Calculated properties

Q: What does r²SCAN+rVV10 give for Sb-site I (I_{Sb}) in Al₂SbAs (P-4m2, tetragonal) (an ordered alloy)?
A: The nearest-neighbour I–Al distance, charge state +1 is 2.80 Å, the displacement of I from the lattice site in charge state +1 is 0.05 Å, the nearest-neighbour I–Al distance, charge state 0 is 2.63 Å and the displacement of I from the lattice site in charge state 0 is 0.84 Å.

Task: estimate the DFT (r2SCAN) result for As-site I (I_{As}) in CuAu-ordered GaAlAs₂ (an ordered alloy).
Answer: nearest-neighbour I–Al distance, charge state 0 2.73 Å and displacement of I from the lattice site in charge state 0 0.09 Å